Simulation summary

Formula; Case; Functional; Remark; Shortest Hf–O bond length [Å]; Hf-O bond length (max) [Å]; Bond length between surface Hf and adsorbate N [Å]
hydroxylated monoclinic HfO2(-111), with 2.3 terminal OH and 2.3 bridging OH per nm²; "surface Hf atom (bonded to 6 O, and to N of the adsorbate; 1.6 Å below the adsorbate-free surface's top heavy atom) beside the adsorbed product of the step O-Ta(NMe2)4* + H2O → O-Ta(NMe2)3(OH)* + HNMe2 (earlier: Ta(NMe2)5 binds at O-H and loses NMe2 as HNMe2), coverage 0.76 per nm²"; r2SCAN+rVV10; the product may have lower forms; 2.01; 2.31; 2.33